{"formula": "Ni2Hg15O3", "sg": "C2/m", "xc": "r2SCAN meta-GGA", "volume per atom [Å^3/atom]": 21.0}